## NiPbTeO6 (space group P-31c)
r2SCAN+U results
field gradient Vzz (Te): 3.52 ×10²¹ V/m²
field gradient's asymmetry (Te): 0.00
field gradient Vzz (O): -13.1 ×10²¹ V/m²
field gradient's asymmetry (O): 0.54
quadrupole coupling size (O): 8.08 MHz
highest NQR line (O): 2.31 MHz

## RhAgLiF6 (space group P-31c)
DFT (r2SCAN) results
mean spins with what they induce (Ag): 0.45 μB
mean spins with what they induce (Rh): 0.55 μB

## Ga10AuLa2 (space group I4/mmm)
DFT (r2SCAN) results
field gradient Vzz (La): 2.62 ×10²¹ V/m²
field gradient's asymmetry (La): 0.00
quadrupole coupling size (La): 13.0 MHz
highest NQR line (La): 2.79 MHz

## KB3SeO7 (space group P2_1/c)
DFT (r2SCAN) results
mean Bader charge (K): 0.90 e
mean Bader charge (B): 2.43 e
mean Bader charge (Se): 2.05 e
mean Bader charge (O): -1.46 e

## SnHf4Te5 (space group C2/m)
r2SCAN+rVV10 results
theoretical band gap: 0.00 eV

## Pd2CuF6 (space group C2/c)
r2SCAN+rVV10 results
volume: 13.4 Å³ per atom

## Pt2CoTi (space group I4/mmm)
DFT (r2SCAN) results
electrons per atom (filled shells, Ti 3d): 2.9
band centre from the Fermi level (filled shells, Ti 3d): -2.65 eV
electrons per atom (filled shells, Co 3d): 7.7
band centre from the Fermi level (filled shells, Co 3d): -2.53 eV
electrons per atom (filled shells, Pt 5d): 8.9
band centre from the Fermi level (filled shells, Pt 5d): -4.09 eV

## SnTi3B (space group P6_3/mmc)
DFT (r2SCAN) results
mean interband ε2 from 800 to 2500 nm: 35

## Y[B(OH)4](SO4)·2H2O (space group P-1)
r2SCAN+rVV10 results
hole density of states mass: 6.3 m_e
effective density of valence states at 300 K: 4e+20 per cm³
distance to the next valence band: 0.01 eV

## UIn2Ra3O9 (space group P-3m1)
DFT (r2SCAN) results
volume: 15.9 Å³ per atom

## PdCdNa2Cl6 (space group P1)
r2SCAN+rVV10 results
nearest neighbours (Pd–Cl): 2.32 Å
nearest neighbours (Cd–Cl): 2.44 Å
nearest neighbours (Na–Cl): 2.67 Å

## Sn4Ti6Sc (space group R-3m)
DFT (r2SCAN) results
remark: metallic, and in good metals electrons carry most of the heat
bulk over shear modulus: 1.98
longitudinal sound speed: 5.26 km/s
transverse sound speed: 2.89 km/s
mean sound speed: 3.22 km/s
Debye temperature: 354 K
minimum lattice thermal conductivity: 0.84 W/(m K)